Simulation summary

Task: estimate the optB86b-vdW on r²SCAN geometries result for Mg migration by the vacancy mechanism in NiAl [Pm-3m] (on Al's site, paired with a vacancy of Al, rich limits set by the pure elements or spontaneous vacancies, ignoring other compounds) (remark: the same calculation in r2SCAN missed its lab check; an upper bound; diffusion in real samples may be far faster).
Answer: diffusion activation energy at the equilibrium vacancy concentration under Ni-rich conditions 2.59 eV and diffusion activation energy at the equilibrium vacancy concentration under Al-rich conditions 3.65 eV

Task: estimate the r2SCAN meta-GGA result for vacancy-mediated migration of Pd in Al₃Ti [No. 139] (at an Al lattice site with a paired Al vacancy, rich limits bounded by the pure elements or by spontaneously forming vacancies, no competing compounds included) (remark: this method missed its lab check; diffusion in real samples may be far faster).
Answer: diffusion activation energy at the equilibrium vacancy concentration under Ti-rich conditions 3.04 eV and diffusion activation energy at the equilibrium vacancy concentration under Al-rich conditions 3.62 eV